Calculated properties

## MgPbSe2 (P-1), neutral F interstitial, 32-atom cell, from the pure elements
DFT-r2SCAN results
formation energy E_f: -3.0 eV

## Pb5Se3Te2 (Immm), neutral Pb vacancy (site 3 of 3), 30-atom cell, from the pure elements
optB86b-vdW results
remark: doubtful: it includes the strain energy of another functional's geometry
formation energy E_f: 2.1 eV

## Nb2MoAl3N6 (P3m1), neutral H interstitial, 48-atom cell, from the pure elements
OFR2 results
remark: doubtful: it includes the strain energy of another functional's geometry
formation energy E_f: -0.7 eV

## Cr4GeSe8 (F-43m), neutral Se interstitial, 26-atom cell, from the pure elements
DFT-r2SCAN results
formation energy E_f: 2.0 eV

## Rb2AgBr3 (Pnma), neutral Ag vacancy, 48-atom cell, from the pure elements
DFT-r2SCAN results
formation energy E_f: 1.6 eV

## Cs4HF3 (Pm-3m), neutral H vacancy, 32-atom cell, from the pure elements
DFT-HSE06 results
remark: doubtful: it includes the strain energy of another functional's geometry
formation energy E_f: 1.0 eV

## NaLiBe2P2 (P-3m1), neutral Na-on-Li antisite, 54-atom cell, from the pure elements
DFT-PBEsol results
formation energy E_f: 0.6 eV

## monoclinic Hf₃Cu₄Si₄ (C2/m), neutral hydrogen interstitial defect (Hᵢ), 33-atom cell, from the pure elements
r²SCAN+D3(BJ)+SOC results
remark: doubtful: it includes the strain energy of another functional's geometry
formation energy E_f: 0.6 eV

## tetragonal Pd₃AgCu₂ (P4/mmm), neutral copper vacancy (V_Cu), 24-atom cell, from the pure elements
DFT-HSE06 results
remark: doubtful: it includes the strain energy of another functional's geometry
formation energy E_f: 1.5 eV

## In4P2AsSb (P3m1), neutral Sb-on-In antisite (next to 1 As and 3 Sb), 32-atom cell, from the pure elements
DFT-r2SCAN results
formation energy E_f: 1.6 eV

## monoclinic Mg₂HgZn₃S₆ (Cm), neutral sulfur vacancy (V_S) (next to 1 Hg, 2 Mg and 1 Zn), 36-atom cell, from the pure elements
DFT-r2SCAN results
formation energy E_f: 2.5 eV

## MgTaRuIr (F-43m), neutral Ta-on-Ru antisite, 32-atom cell, from the pure elements
rVV10 results
remark: doubtful: it includes the strain energy of another functional's geometry
formation energy E_f: 2.9 eV

## tetragonal Ti₂CrIr (P4/mmm), neutral antisite titanium on the iridium sublattice (Ti_Ir), 32-atom cell, from the pure elements
BLYP results
remark: doubtful: it includes the strain energy of another functional's geometry
formation energy E_f: 2.6 eV

## monoclinic ordered MgGa₁.₅Al₀.₅O₄ (C2/m), neutral oxygen vacancy (V_O) (next to 1 Al, 2 Ga and 1 Mg), 28-atom cell, from the pure elements
DFT-r2SCAN results
formation energy E_f: 5.5 eV

## triclinic Pb₇SnSe₈ (P-1), neutral lead vacancy (V_Pb) (site 3 of 4), 32-atom cell, from the pure elements
MACE-MPA-0 (machine-learned potential) results
formation energy E_f: 1.4 eV

## trigonal CaH₂O₂ (P-3m1), neutral calcium vacancy (V_Ca), 45-atom cell, from the pure elements
DFT-PBEsol results
formation energy E_f: 10.2 eV